β-Ga2O3 (C2/m) with V on 1.67% of the Ga sites (6.3×10²⁰ cm⁻³) (periodic array of neutral dopants, site beside 6 O, at the undoped r2SCAN lattice, no spin-orbit coupling) was studied in DFT (r2SCAN) (remark: not checked against measurements), where its computed undoped host band gap equals 2.964 eV.

Within HSE06 on r2SCAN geometries, MgZnO2 (Pmc2₁) with 12.5% W substitution for Zn (2.6×10²¹ cm⁻³) (ordered alloy, periodic neutral dopants, undoped r2SCAN lattice parameters, site sym. m, w/o SOC) (remark: not checked against measurements) is found to have a computed undoped host band gap of 3.845 eV.

c-SrTiO3:F (Pm-3m) with F_O on 2.08% of O sites, 1.0×10²¹ cm⁻³ (without spin-orbit coupling, periodic arrangement of neutral dopant atoms, undoped bulk r2SCAN cell dimensions) was studied in DFT (r2SCAN) (remark: not checked against measurements), where its computed undoped host band gap equals 2.279 eV.

Within LAK on r2SCAN geometries, GaN (P63mc) with Hf on 2.78% of the Ga sites (1.2×10²¹ cm⁻³) (periodic array of neutral dopants, at the undoped r2SCAN lattice, no spin-orbit coupling) (remark: not checked against measurements) is found to have a computed undoped host band gap of 2.704 eV.

InSb (F-43m) at a substitutional C doping level of 9.0×10²⁰ cm⁻³ (In-site dopant fraction x = 6.25%) (neutral dopants in a periodic supercell, lattice constants fixed at the undoped r2SCAN+rVV10 values, without SOC) was studied in DFT (r2SCAN) (remark: not checked against measurements), where its computed undoped host band gap equals 0.112 eV.

Within HSE06 on r2SCAN geometries, MgZnO2 (Pmc2₁) with 6.25% Mo substitution for Zn (1.3×10²¹ cm⁻³) (ordered alloy, periodic array of neutral dopants, at the undoped r2SCAN lattice, site symmetry 1, no spin-orbit coupling) (remark: not checked against measurements) is found to have a computed undoped host band gap of 3.844 eV.

Within HSE06 on r2SCAN geometries, heavily bismuth-doped β-Ga2O3 (C2/m) with dopants occupying 8.33% of the gallium sites (3.2×10²¹ atoms/cm³) (periodic supercell, dopant charge state q = 0, site next to 6 O, undoped r2SCAN cell parameters, SOC not included) (remark: not checked against measurements) is found to have a computed undoped host band gap of 4.151 eV and a computed bandgap from the top of the filled bands to the bottom of the empty bands in the doped cell, on the sampled k-mesh of 3.166 eV.

WS2 (2H polytype, P63/mmc) containing 7.7×10²⁰ Os atoms per cm³ on 4.17% of its W lattice sites (bulk layered crystal, periodic neutral dopants, undoped r2SCAN+rVV10 lattice, site symmetry mm2, no SOC) was studied in LAK on r2SCAN+rVV10 geometries (remark: not checked against measurements), where its computed undoped host band gap equals 1.193 eV and its computed bandgap from the top of the filled bands to the bottom of the empty bands in the doped cell, on the sampled k-mesh equals 0.562 eV.

heavily lead-doped β-Ga2O3 (C2/m) with dopants occupying 8.33% of the gallium sites (3.2×10²¹ atoms/cm³) (dopants: neutral and periodic, site neighbors: 6 O, lattice: undoped r2SCAN, site symmetry: m, SOC: off) was studied in HSE06 on r2SCAN geometries (remark: not checked against measurements), where its computed undoped host band gap equals 4.151 eV and its computed bandgap from the top of the filled bands to the bottom of the empty bands in the doped cell, on the sampled k-mesh equals 0.361 eV.

GaP (F-43m) at a substitutional Ge doping level of 3.9×10²⁰ cm⁻³ (P-site dopant fraction x = 1.56%) (without spin-orbit coupling, periodic arrangement of neutral dopant atoms, undoped bulk r2SCAN cell dimensions) was studied in TASK on r2SCAN geometries (remark: not checked against measurements), where its computed undoped host band gap equals 2.368 eV.

Ti-doped GaN (P63mc, 2.78% of Ga sites substituted, 1.2×10²¹ cm⁻³) (periodic charge-neutral dopants, lattice of the undoped crystal from r2SCAN, site point group m, no spin-orbit coupling) was studied in HSE06 on r2SCAN geometries (remark: not checked against measurements), where its computed undoped host band gap equals 3.199 eV.

Within DFT (r2SCAN), Zn2SnO4 (P4122):Ce_Zn 6.25%, 1.5×10²¹ cm⁻³ (periodically repeated neutral dopants, site with 4 O neighbors and point symmetry 2, r2SCAN lattice constants of the pristine host, no SOC) (remark: not checked against measurements) is found to have a computed undoped host band gap of 2.006 eV.

Within HSE06 on r2SCAN geometries, α-phase Ga2O3 (space group R-3c) with 4.17% of the O atoms replaced by H (2.6×10²¹ cm⁻³) (without spin-orbit coupling, periodic arrangement of neutral dopant atoms, undoped bulk r2SCAN cell dimensions) (remark: not checked against measurements) is found to have a computed undoped host band gap of 4.616 eV.

Within DFT (r2SCAN), InSb (F-43m) with As on 3.12% of the Sb sites (4.5×10²⁰ cm⁻³) (periodic array of neutral dopants, at the undoped r2SCAN+rVV10 lattice, no spin-orbit coupling) (remark: not checked against measurements) is found to have a computed undoped host band gap of 0.106 eV and a computed bandgap from the top of the filled bands to the bottom of the empty bands in the doped cell, on the sampled k-mesh of 0.039 eV.

Within TASK on r2SCAN geometries, α-phase Ga2O3 (space group R-3c) with 3.12% of the Ga atoms replaced by Ce (1.3×10²¹ cm⁻³) (without spin-orbit coupling, periodic arrangement of neutral dopant atoms, undoped bulk r2SCAN cell dimensions) (remark: not checked against measurements) is found to have a computed undoped host band gap of 4.579 eV.